Task: estimate the PBEsol+DMFT result for W$_{2}$NiPt in #47.
Answer: maximum long-time d-shell magnetic moment in the paramagnetic phase 0.123 Bohr magnetons, largest instantaneous d-shell moment m$_{inst}$ 1.061 Bohr magnetons and quasiparticle mass renormalization 1.159

Task: estimate the PBEsol+DMFT result for MnAg$_{3}$ in #139 (fixed MnPd$_{3}$ cell).
Answer: maximum long-time d-shell magnetic moment in the paramagnetic phase 3.725 Bohr magnetons and largest instantaneous d-shell moment m$_{inst}$ 3.808 Bohr magnetons

Q: What does PBEsol+DMFT give for Mn$_{6}$SiGeC$_{2}$ in #121?
A: The maximum long-time d-shell magnetic moment in the paramagnetic phase is 1.999 Bohr magnetons, the largest instantaneous d-shell moment m$_{inst}$ is 2.687 Bohr magnetons and the quasiparticle mass renormalization is 3.856.

Task: estimate the PBEsol+DMFT result for IrPtNiSi$_{3}$ in #25.
Answer: maximum long-time d-shell magnetic moment in the paramagnetic phase 0.000 Bohr magnetons, largest instantaneous d-shell moment m$_{inst}$ 0.968 Bohr magnetons and quasiparticle mass renormalization 1.028